Calculated properties

Within r2SCAN, body-centered cubic Hg (after r2SCAN structural relaxation) (remark: the lattice has imaginary phonons at 295 K in one or more functionals) is found to have a ballistic conductance per unit area across the (001) plane of 0.297 ×10¹⁵ S/m², a ballistic conductance per unit area across the (110) plane of 0.317 ×10¹⁵ S/m² and a ballistic conductance per unit area across the (111) plane of 0.321 ×10¹⁵ S/m². Ru₂Al₃ in I4/mmm was studied in TASK (remark: not checked against measurements), where its ballistic conductance per unit area across the (001) plane equals 0.268 ×10¹⁵ S/m², its ballistic conductance per unit area across the (100) plane equals 0.488 ×10¹⁵ S/m², its ballistic conductance per unit area across the (110) plane equals 0.514 ×10¹⁵ S/m², its ballistic conductance per unit area across the (101) plane equals 0.480 ×10¹⁵ S/m², its ballistic conductance per unit area across the (111) plane equals 0.511 ×10¹⁵ S/m² and its orientation-averaged ballistic conductance per unit area equals 0.438 ×10¹⁵ S/m². Within r²SCAN + spin-orbit coupling, NiZnSb in F-43m (after r2SCAN structural relaxation) is found to have a ballistic conductance per unit area across the (001) plane of 0.738 ×10¹⁵ S/m², a ballistic conductance per unit area across the (110) plane of 0.731 ×10¹⁵ S/m² and a ballistic conductance per unit area across the (111) plane of 0.775 ×10¹⁵ S/m². Within LAK, ZrGa in I41/amd (r2SCAN structure) is found to have a ballistic conductance per unit area across the (001) plane of 0.216 ×10¹⁵ S/m², a ballistic conductance per unit area across the (100) plane of 0.450 ×10¹⁵ S/m², a ballistic conductance per unit area across the (110) plane of 0.426 ×10¹⁵ S/m², a ballistic conductance per unit area across the (101) plane of 0.444 ×10¹⁵ S/m² and a ballistic conductance per unit area across the (111) plane of 0.423 ×10¹⁵ S/m². Within LAK, Ba₃Al₂Ge₂ in Immm (structure optimized with r2SCAN, axes chosen so that c > b > a) is found to have a ballistic conductance per unit area across the (001) plane of 0.0454 ×10¹⁵ S/m², a ballistic conductance per unit area across the (100) plane of 0.226 ×10¹⁵ S/m², a ballistic conductance per unit area across the (010) plane of 0.155 ×10¹⁵ S/m², a ballistic conductance per unit area across the (110) plane of 0.212 ×10¹⁵ S/m², a ballistic conductance per unit area across the (101) plane of 0.221 ×10¹⁵ S/m² and a ballistic conductance per unit area across the (011) plane of 0.151 ×10¹⁵ S/m². Within r²SCAN + spin-orbit coupling, CaGe in Cmcm (r2SCAN structure, axes c < a < b) is found to have a ballistic conductance per unit area across the (001) plane of 0.318 ×10¹⁵ S/m², a ballistic conductance per unit area across the (100) plane of 0.228 ×10¹⁵ S/m², a ballistic conductance per unit area across the (010) plane of 0.161 ×10¹⁵ S/m², a ballistic conductance per unit area across the (110) plane of 0.229 ×10¹⁵ S/m², a ballistic conductance per unit area across the (101) plane of 0.290 ×10¹⁵ S/m² and a ballistic conductance per unit area across the (011) plane of 0.304 ×10¹⁵ S/m². HfCoP in Pnma (DFT-r2SCAN optimised structure, b0 < a0 < c0) was studied in PBEsol, where its ballistic conductance per unit area across the (111) plane equals 0.0595 ×10¹⁵ S/m². TiPtSi in Pnma (DFT-r2SCAN optimised structure, b0 < a0 < c0) was studied in PBEsol, where its ballistic conductance per unit area across the (001) plane equals 0.0934 ×10¹⁵ S/m², its ballistic conductance per unit area across the (100) plane equals 0.0754 ×10¹⁵ S/m², its ballistic conductance per unit area across the (010) plane equals 0.102 ×10¹⁵ S/m², its ballistic conductance per unit area across the (110) plane equals 0.0978 ×10¹⁵ S/m², its ballistic conductance per unit area across the (101) plane equals 0.0818 ×10¹⁵ S/m² and its ballistic conductance per unit area across the (011) plane equals 0.101 ×10¹⁵ S/m². tetragonal SnP was studied in HSE06 (remark: not checked against measurements), where its ballistic conductance per unit area across the (001) plane equals 0.216 ×10¹⁵ S/m², its ballistic conductance per unit area across the (100) plane equals 0.776 ×10¹⁵ S/m², its ballistic conductance per unit area across the (110) plane equals 0.674 ×10¹⁵ S/m², its ballistic conductance per unit area across the (101) plane equals 0.660 ×10¹⁵ S/m², its ballistic conductance per unit area across the (111) plane equals 0.628 ×10¹⁵ S/m² and its orientation-averaged ballistic conductance per unit area equals 0.593 ×10¹⁵ S/m². Within LAK, TiOsGe in Ima2 (DFT-r2SCAN optimised structure, c0 < a0 < b0) is found to have a ballistic conductance per unit area across the (001) plane of 0.111 ×10¹⁵ S/m², a ballistic conductance per unit area across the (100) plane of 0.194 ×10¹⁵ S/m², a ballistic conductance per unit area across the (010) plane of 0.0980 ×10¹⁵ S/m², a ballistic conductance per unit area across the (110) plane of 0.183 ×10¹⁵ S/m², a ballistic conductance per unit area across the (101) plane of 0.160 ×10¹⁵ S/m² and a ballistic conductance per unit area across the (011) plane of 0.113 ×10¹⁵ S/m². LaPt₂B₂C in I4/mmm (after r2SCAN structural relaxation) was studied in r²SCAN + spin-orbit coupling, where its ballistic conductance per unit area across the (001) plane equals 0.460 ×10¹⁵ S/m², its ballistic conductance per unit area across the (100) plane equals 0.503 ×10¹⁵ S/m², its ballistic conductance per unit area across the (110) plane equals 0.531 ×10¹⁵ S/m², its ballistic conductance per unit area across the (101) plane equals 0.500 ×10¹⁵ S/m² and its ballistic conductance per unit area across the (111) plane equals 0.528 ×10¹⁵ S/m². Within r²SCAN + spin-orbit coupling, BaTl2 in P63/mmc (r2SCAN structure) is found to have a ballistic conductance per unit area across the (0001) plane of 0.0388 ×10¹⁵ S/m², a ballistic conductance per unit area across the (10-10) plane of 0.0531 ×10¹⁵ S/m², a ballistic conductance per unit area across the (11-20) plane of 0.0528 ×10¹⁵ S/m² and a ballistic conductance per unit area across the (10-11) plane of 0.0526 ×10¹⁵ S/m².